First-principles data

With r2SCAN, we obtain for a-In-Ga-Zn-O (In:Ga:Zn = 1:3:2) containing an H_i defect (defect charge -1, H bridging Ga and Zn at 1.64 and 1.76 Å respectively, H to nearest O 2.50 Å) (remark: a learned potential made the glass; this method's wavenumbers just missed their lab check) a highest harmonic wavenumber of H of 1720 cm-1 and a Bader charge of H of -0.44 e.
With r2SCAN+rVV10//rev-vdW-DF2, we obtain for adsorbed C2H4 on NiAl(110) (mixed Al/Ni termination, Al(CH3) precoverage 6.4 nm⁻²) (supercell area of 0.94 nm²) (remark: the same calculation in rev-vdW-DF2 missed its lab check on clean surfaces) an adsorption energy (negative if bound) of -0.16 eV.
With rev-vdW-DF2//r2SCAN+rVV10, we obtain for AlMe3 adsorbed on fluorinated bixbyite In2O3(111), with 10.1 F per nm² (adsorbed without dissociation, 0.56/nm²) (remark: not checked against measurements; partly dissociated, with a bond stretched by over 18%; one of several forms of this termination; at best metastable, as a reacted form is lower in r2SCAN+rVV10) an adsorption energy (against half a free Al2Me6 molecule) of -1.54 eV.
With HISS, we obtain for a palladium atom occupying a gallium lattice site in wurtzite gallium nitride (space group P63mc, #186) (N↑ − N↓ equivalent to 3 μB at q = 0 and 2 μB at q = -1) (remark: such values missed their lab check) a relaxation energy (charge 0, from the geometry of charge -1) of 0.51 eV, a Huang Rhys factor (charge 0, from the geometry of charge -1) of 8.8, an effective phonon energy (charge 0, along the 0/-1 configuration coordinate) of 50 meV, a relaxation energy (charge -1, from the geometry of charge 0) of 0.53 eV, a Huang Rhys factor (charge -1, from the geometry of charge 0) of 9.5 and an effective phonon energy (charge -1, along the 0/-1 configuration coordinate) of 49 meV.
Calculations on the gas-phase ion-pair formation e⁻ + TeHCl → TeH⁺ + Cl⁻ + e⁻ with B2GP-PLYP-D3(BJ)//ωB97X-D3(BJ) (remark: not checked against measurements) yield a thermochemical threshold energy at 0 K of 7.88 eV.
With optB88-vdW//rev-vdW-DF2, we obtain for the surface reaction Ta(CH3O)(NH3)(ads) → Ta(CH3OH)(NH2)(ads) on N-terminated ε-TaN(10-11) (remark: this method puts whole depositions too far uphill) a reaction energy (each species adsorbed separately) of 0.61 eV.
With HSE06 on r2SCAN geometries, we obtain for an In atom (bonded to 4 O; 3.01 Å from the defect) at an O vacancy holding one H (charge -1; as H on metal; the missing O was bonded to 3 In; nearest metals In at 1.5 Å, In at 2.2 Å, Ga at 2.5 Å, In at 2.7 Å and In at 3.5 Å) in amorphous In-Ga-Zn oxide (In:Ga:Zn = 3:1:2) (remark: such values missed their lab check, which had only other elements; a learned potential made the glass; it may ionize in a larger cell; metals trap two of the electrons, and in HSE06 such forms are almost never as stable as charge +1; includes a lasting rearrangement of the glass) a quadrupole coupling C_Q of ¹¹⁵In of 254 MHz.
Calculations on a surface Ga atom (bonded to 4 O; 2.1 Å below the adsorbate-free surface's top heavy atom) beside reacted GaMe3 (split into C2H6Ga (on O) and CH3 (on Ga)) on amorphous InGaZnO4 surface with OH at an areal density of 6.9 nm⁻² (coverage 0.86 × 10¹⁴ cm⁻²) with r2SCAN+rVV10 (remark: one small patch, and a learned potential made the glass; the surface is metastable, as it has a lower form; other products may be lower) yield a shortest bond length Ga-O of 1.85 Å and a longest bond length Ga-O of 1.91 Å.